DFT results

Ta<sub>3</sub>V<sub>2</sub>Al<sub>6</sub> [Cmmm] by PET-OMAD-S (machine-learned potential) -> lowest ω<sub>opt</sub>(Γ) (< 0 if imaginary) -61.17 1/cm